The reaction [C4H9S]* + Ru(tmm)(CO)3 → [C4H9S]Ru(tmm)(CO)2* + CO (Ru(tmm)(CO)3 = tricarbonyl(trimethylenemethane)ruthenium) at a full inhibitor layer of butanethiol (bound by BuSH → C4H9S* + ½ H2; 5.9 per nm²) on Cu(100) (clean surface) (cell footprint 1.01 nm², gas pressure set to 10 Pa) was studied in transition-state theory on r2SCAN+rVV10 (remark: not checked against measurements; from a constrained structure, not a true saddle; the final products' energy is unknown; with estimated vibrations), where its common logarithm of the net per-site reaction rate in s⁻¹ at 150 °C, competition from other reactions ignored equals -73.0, its common logarithm of the net per-site reaction rate in s⁻¹ at 250 °C, competition from other reactions ignored equals -59.2 and its common logarithm of the net per-site reaction rate in s⁻¹ at 350 °C, competition from other reactions ignored equals -49.8.

The reaction Ru(EtCp)* + H2 → RuH(EtCp)* + H* (with that H on an atom that held the fragment) on amorphous MoO3 with 4.1 OH per nm² (a model of molybdenum's native oxide), carrying the product of O-H* + Ru(EtCp)(NC4H4) → O-Ru(EtCp)* + pyrrole (in-plane cell area 1.46 nm²) was studied in r2SCAN+rVV10 (remark: not checked against measurements; from a constrained structure, not a true saddle; one patch of a glass that a learned potential made; the precursor's own reaction is doubtful), where its transition-state energy relative to the adsorbed state equals 0.73 eV and its apparent activation energy relative to the separated reactants equals 0.64 eV.